Computed values

Calculations on the product complex of the gas-phase protolysis TaCp(CO)4 + CH3OH → Ta(CH3O)(CO)4 + CpH (S = 0) with ωB97X-D3(BJ) yield a r(H–C) for the bond made in the reaction of 1.10 angstrom and a MBO(H–C) for the bond formed during the reaction of 0.91.